Compound & Case & Theory & Remark & ns(defect) − ns(no defect) within the same atom's sphere \\
\hline
amorphous mixed oxide of indium, gallium and zinc in the atomic proportions 1:3:2 & In atom (with a share of the trapped electrons; neighbours O at 2.12, 2.14, 2.21 and 2.33 Å; nearest metal In at 2.91 Å; 1.77 Å from the defect) at an O vacancy (charge 0; the missing O was bonded to 2 In and 1 Ga; nearest metals In at 1.3 Å, In at 1.8 Å, Ga at 2.9 Å, Zn at 3.3 Å and Zn at 3.5 Å) & DFT (r2SCAN) & a learned potential made the glass & 0.08 \\
Ga-Zn-O in the amorphous phase (Ga:Zn at. ratio 2:1) & Ga atom (with a share of the trapped electrons; neighbours O at 1.88, 1.93 and 1.95 Å; nearest metal Zn at 2.42 Å; 2.78 Å from the defect) at interstitial H (charge -1; as a hydroxyl; nearest metals Ga at 2.4 Å, Ga at 2.6 Å, Ga at 2.8 Å, Ga at 2.9 Å and Ga at 3.1 Å) & DFT (r2SCAN) & a learned potential made the glass; metals trap two of the electrons & 0.14 \\
In-Zn-O in the amorphous phase (In:Zn at. ratio 5:1) & In atom (with a share of the trapped electrons; neighbours O at 2.12, 2.14, 2.17 and 2.19 Å; nearest metal In at 3.05 Å; 2.12 Å from the defect) at an O vacancy (charge 0; the missing O was bonded to 2 In and 1 Zn; nearest metals In at 1.2 Å, In at 2.1 Å, Zn at 2.2 Å, Zn at 3.1 Å and In at 3.4 Å) & DFT (r2SCAN) & a learned potential made the glass & 0.06 \\
Ga-Zn-O in the amorphous phase (Ga:Zn at. ratio 1:5) & Zn atom (with a share of the trapped electrons; neighbours O at 1.97, 1.98 and 2.16 Å; nearest metal Zn at 2.48 Å; 1.66 Å from the defect) at an O vacancy holding one H (charge -1; as H on metal; the missing O was bonded to 4 Zn; nearest metals Zn at 1.6 Å, Zn at 1.7 Å, Zn at 1.7 Å, Zn at 2.2 Å and Zn at 3.5 Å) & DFT (r2SCAN) & a learned potential made the glass; metals trap two of the electrons, and in HSE06 such forms are almost never as stable as charge +1 & 0.08 \\
In-Ga-O in the amorphous phase (In:Ga at. ratio 1:5) & Ga atom (with a share of the trapped electrons; neighbours O at 1.89, 1.90 and 2.03 Å; nearest metal In at 2.62 Å; 2.48 Å from the defect) at interstitial H (charge -1; as a hydroxyl; nearest metals Ga at 2.5 Å, Ga at 2.5 Å, Ga at 2.6 Å, Ga at 2.6 Å and Ga at 3.0 Å) & DFT (r2SCAN) & a learned potential made the glass; metals trap two of the electrons, and in HSE06 such forms are almost never as stable as charge +1 & 0.15 \\
non-crystalline InGaZnO4 & In atom (with a share of the trapped electrons; neighbours O at 2.12, 2.13, 2.21 and 2.27 Å; nearest metal In at 2.83 Å; 1.78 Å from the defect) at an O vacancy with one H 3.5 Å away (charge -1; as H on metal; the missing O was bonded to 3 In and 1 Ga; the metals nearest to the vacant site are In at 1.6 Å, In at 1.8 Å, In at 2.2 Å, Zn at 3.5 Å and Ga at 3.6 Å) & DFT (r2SCAN) & a learned potential made the glass; metals trap two of the electrons, and in HSE06 such forms are almost never as stable as charge +1 & 0.07 \\
amorphous mixed oxide of indium, gallium and zinc in the atomic proportions 3:2:1 & Ga atom (with a share of the trapped electrons; neighbours O at 1.87, 1.91 and 1.98 Å; nearest metal In at 2.68 Å; 1.53 Å from the defect) at an O vacancy (charge 0; the missing O was bonded to 2 In, 1 Ga and 1 Zn; nearest metals Ga at 1.5 Å, In at 2.1 Å, In at 2.6 Å, Zn at 2.9 Å and Zn at 3.0 Å) & DFT (r2SCAN) & a learned potential made the glass & 0.15 \\
amorphous In-Ga oxide (In:Ga = 1:2) & Ga atom (with a share of the trapped electrons; neighbours O at 1.90, 1.91 and 1.95 Å; nearest metal In at 2.69 Å; 1.46 Å from the defect) at an O vacancy holding one H (charge -1; as H on metal; the missing O was bonded to 1 In and 2 Ga; nearest metals Ga at 1.5 Å, In at 1.6 Å, Ga at 2.3 Å, Ga at 3.3 Å and In at 3.4 Å) & DFT (r2SCAN) & a learned potential made the glass; metals trap two of the electrons, and in HSE06 such forms are almost never as stable as charge +1 & 0.10 \\
In-Zn-O in the amorphous phase (In:Zn at. ratio 1:5) & Zn atom (with a share of the trapped electrons; neighbours O at 1.97, 2.00 and 2.07 Å; nearest metal Zn at 2.51 Å; 1.81 Å from the defect) at an O vacancy (charge 0; the missing O was bonded to 4 Zn; nearest metals Zn at 1.6 Å, Zn at 1.8 Å, Zn at 1.8 Å, Zn at 2.2 Å and Zn at 2.7 Å) & DFT (r2SCAN) & a learned potential made the glass; it may ionize in a larger cell & 0.06 \\